Computed values

An O atom (bonded to 2 Ga and 1 Zn; 3.64 Å from the defect) at interstitial H (charge -1; as a hydroxyl; nearest metals Ga at 2.3 Å, Zn at 2.8 Å, Ga at 3.0 Å, Ga at 3.1 Å and Ga at 3.1 Å) in amorphous Ga-Zn oxide (Ga:Zn = 5:1) was studied in DFT (r2SCAN) (remark: such values missed their lab check; a learned potential made the glass; metals trap two of the electrons, and in HSE06 such forms are almost never as stable as charge +1), where its C_Q(¹⁷O) equals 5.07 MHz and its EFG asymmetry parameter η equals 0.58.
A Si atom (bonded to 3 O at 1.62 to 1.63 Å and 1 Si at 2.48 Å; 1.2 Å from the defect's centre; 4.9 Å into the amorphous SiO2 from the interface) at an O vacancy (charge 0; 3.9 Å into the amorphous SiO2 from the interface) in a stack of Si(001)–SiO₂ interface was studied in r2SCAN ΔSCF on HSE06 geometries (remark: atoms' shifts narrowly missed their lab check; one small model of the interface; the frozen core made Si's shifts 12% too large in test molecules), where its Si 2p binding energy shift with respect to the same atom without the defect equals -0.65 eV.